HSE06 predicts that cobalt in an interstitial position in zinc-blende AlP in F-43m (remark: a lower state may be missing; less sure for a partly filled d or f shell; a charge may not be stable; this method missed its lab check) has a (+2/+1) double donor level above the valence band of 0.05 eV and a (+2/+1) double donor level below the conduction band of 2.24 eV.
r2SCAN gives a substitutional oxygen impurity in Ge (energetically preferred configuration in each charge state) a (0/−1) acceptor level above the valence band of 0.16 eV, a linear pressure coefficient of ε(0/-1) − E$_{VBM}$ of 12 meV/GPa and a pressure coefficient of the (0/-1) transition level relative to the conduction band, as depth below the CBM of 35 meV/GPa. In experiments on Ge (Fd-3m), the defect level above the valence band is 0.3 eV (for O, acceptor (0/-), substitutional).